| Formula | Space group | Case | Theory | Remark | Result |
|---|---|---|---|---|---|
| hexagonal ruthenium boride Ru₂B₃ | P6₃/mmc | Ga_B center (6-fold site), substituted fraction x = 1/24 | DFT-PBEsol | - | average DOS within approximately ±0.4 eV of the Fermi level 0.248 states/eV per atom |
| orthorhombic Mn₆Co₅Ga intermetallic | Cmmm | - | PET-OMat-S (machine-learned potential) | without LO-TO splitting | highest Γ-point phonon frequency 293 cm⁻¹ |
| trigonal Ta₄Nb₄CN₃ | P3m1 | neutral Nᵢ center, 48-atom supercell, elemental reference states | DFT-r2SCAN | - | defect formation enthalpy ΔH_f -1.6 eV |
| monoclinic NbPt₂Pd₆ intermetallic | C2/m | (0 0 1) surface plane, 17.7 Å thick film | DFT-PBEsol | - | surface energy per unit area 1.8 J m-2 |
| cubic ordered Cr₃Sn₀.₇₅Si₀.₂₅ | Fm-3 | - | MACE-MPA-0 (machine-learned potential) | - | polycrystalline shear wave velocity 2.865 km s⁻¹; θ_D from elastic constants 405.3 K |
| K2Rh2Se3S | Cm | - | PBEsol+DMFT | - | highest long-lived on-site d-electron moment in the paramagnetic (PM) phase 0.000 μB; max. d-shell μ_inst 1.162 μB |
| cubic Mn₄Ru₄Rh₄Si₃Ge | P-43m | - | DFT-PBEsol | - | ρ_calc 9.649 g/cc; average nearest-neighbor distance 2.540 Å; lattice parameter a 5.899 Å; mean nearest-neighbour (NN) distance of germanium for a coordination number of 8 2.581 Å; mean nearest-neighbour (NN) distance of silicon for a coordination number of 8 2.545 Å |
| monoclinic titanium niobium carbide Ti₃Nb₂C₄ | C2/m | (0 0 1) surface plane, 13.1 Å thick film | DFT-HSE06 | - | average DOS within approximately ±0.2 eV of the Fermi level 0.371 states/eV per atom |